Calculated properties

## Ni₃Fe (P4/mmm), gallium-on-iron substitution, doped with 12.5% gallium and biaxially strained by +2.4% in the (001) plane
PBEsol results
DOS within ~0.4 eV of EF: 0.866 states/eV per atom
spin polarisation in the vicinity of the Fermi level: -53.43 %
total magnetization of the cell: 33.6 Bohr magnetons
largest local magnetic moment (spin contribution): 2.849 Bohr magnetons

## rock-salt ScN (Fm-3m), (110) surface, 16.0 Å film
r2SCAN results
remark: doubtful: it includes the strain energy of another functional's geometry
E_surf: 3.0 J/m²

## TiMoN₂ (P3̄m1)
PBE results
remark: doubtful
DOS within ~0.2 eV of EF: 0.265 states/eV per atom

## ZrSe₂ (zirconium diselenide) (Pca2₁), neutral zirconium vacancy, 24-site supercell, μ_Se at the Se-rich limit
PBE results
remark: doubtful: it includes the strain energy of another functional's geometry
energy of formation: 1.9 eV